DFT results

Re diffusion along the coincidence interface of Mo(001) with TiN(001), near-coincidence 8:9 cell, rotated through 45°, TiN layer under -0.7% and -0.7% in-plane strain by DFT (PBEsol) (remark: the same calculation in r2SCAN missed its lab check; an idealized interface) => migration barrier of the pair of substitutional Re and a vacancy on Mo sites (along [010]) 2.22 eV, migration barrier of the pair of substitutional Re and a vacancy on Mo sites (along [-100]) 2.22 eV, migration barrier of the Re interstitial or interstitialcy (along [010]) 2.29 eV, migration barrier of the Re interstitial or interstitialcy (along [-100]) 2.29 eV